DFT results

Q: What does PBEsol on r²SCAN geometries give for Si on Hf's site (3.1 Å into the amorphous HfO2 from the electrode's outer plane; nearest its centre are Si at 0.0 Å, O at 1.7 Å and O at 1.7 Å) in a stack of TiN(001)/a-HfO₂/TiN(001) stack with 5.2 extra O atoms per nm² (remark: atoms' shifts narrowly missed their lab check; one small model of the interface; the stack has a lower, rebuilt form)?
A: The initial-state Hf 4f BE shift due to the defect for the atom with the higher of 2 distinct values 3.2 Å from its center is 0.21 eV, the change in initial-state O 1s binding energy caused by the defect at one atom 3.2 Å from its centre is -0.30 eV, the change in initial-state O 1s binding energy caused by the defect at one atom 3.4 Å from its centre is 0.14 eV, the defect-induced Ti 2p core-level binding energy shift (initial-state approximation, single atom at 3.4 Å from the defect centre, lower-valued of 2 groups there) is 0.05 eV, the initial-state Ti 2p BE shift due to the defect for the atom with the higher of 2 distinct values 3.4 Å from its center is 0.20 eV and the change in initial-state O 1s binding energy caused by the defect at one atom 3.5 Å from its centre is -0.28 eV.

Task: estimate the transition-state theory on r²SCAN+rVV10 (no better than guessing on published processes) result for the initial uptake of tetrakis(tert-butoxo)hafnium after the inhibitor bis(dimethylamino)dimethylsilane (100 Pa; a layer with a one-molecule gap in each cell wherever it stays) on bare W(110) versus amorphous Si₃N₄ with 4.3 NH₂ and 4.3 NH per nm² (precursor at 10 Pa) (remark: this method missed its lab check on sticking probabilities; first steps on ideal surfaces, not a film's selectivity; one patch of a glass that a learned potential made; the slab has a lower form; this approach missed its lab check on selectivity; uptake on W(110) is rough).
Answer: log10 of the W(110)/Si₃N₄ uptake rate ratio at 150 °C -2.0, log10 of the W(110)/Si₃N₄ uptake rate ratio at 250 °C -2.5 and log10 of the W(110)/Si₃N₄ uptake rate ratio at 350 °C -2.1

Q: What does PBEsol ΔSCF on r²SCAN+rVV10 geometries give for a surface Al atom (bonded to 5 O, and to Cl of the adsorbate; 1.7 Å below the adsorbate-free surface's top heavy atom; one of 2 alike) beside the adsorbed product of the step O-H* + HfCl4 → O-HfCl3* + HCl on hydroxyl-terminated alpha-Al₂O₃(1-102) with 4.1 terminal and 4.1 bridging OH groups per square nanometer (coverage 0.82 per nm²) (remark: its lab check passed, but had no case like this; its calibration, in a metal, may not carry over; the product may have lower forms)?
A: The aluminum 2p3/2 ionisation energy referred to the adsorbate-free surface's vacuum level after calibration against a single measured line is 78.82 eV.

Task: estimate the DFT (r2SCAN) result for a Zn atom (bonded to 4 O; 2.42 Å from the defect) at interstitial H (charge -1; as H on metal; nearest metals In at 1.8 Å, In at 2.3 Å, Zn at 2.4 Å, Zn at 3.0 Å and Zn at 3.1 Å) in a-In–Ga–Zn–O with cation ratio In:Ga:Zn = 2:1:1 (remark: not checked against measurements; a learned potential made the glass; usually not the lowest form at this charge; without the cell's charged background, about 0.2 eV higher per unit of positive charge; with the core hole its sign may differ).
Answer: initial-state ΔBE(Zn 1s) vs. the Zn mean in the defect-free film 0.22 eV and initial-state ΔBE(Zn 1s) vs. the same atom without the defect 0.03 eV

Task: estimate the PBEsol ΔSCF on r²SCAN+rVV10 geometries result for an N atom (bonded to 2 C and Si, and to W of the surface) of intact adsorbed SiMe3(NMe2) on bare (110)-oriented tungsten surface (coverage 0.88 per nm²) (remark: not checked against measurements).
Answer: N 1s core-level shift vs. N bound to 2 C and Si in gas-phase DMATMS after adding the work function of the adsorbate-free surface 0.75 eV

Task: estimate the rev-vdW-DF2 result for Co(PF3)3 adsorbed on Co/Si-terminated CoSi(100) (remark: some starts fell apart, so it may be short-lived).
Answer: net charge of the adsorbed species by Bader analysis -0.66 e, ΔWF on adsorption, 1.56 nm² per adsorbate 0.59 eV and highest adsorbate normal-mode frequency (harmonic approximation) 841 cm^-1

Q: What does HISS give for the Irᵢ defect in wurtzite gallium nitride (P6₃mc) (net spin 1 μB at charge +2 and 0 μB at charge +1) (remark: one charge is never the lowest (negative U); such values missed their lab check)?
A: The emission FWHM at 0 K for electron capture in charge state +2 is 0.45 eV and the 0 K emission peak width (FWHM) for capture of a VBM hole by the +1 charge state is 0.42 eV.

Q: What does r²SCAN+rVV10//rev-vdW-DF2 give for CN adsorbed on N/Ti-terminated TiN(100) (remark: the same calculation in rev-vdW-DF2 missed its lab check)?
A: The formation energy relative to CH₄(g), NH₃(g) and H₂(g) is 2.45 eV.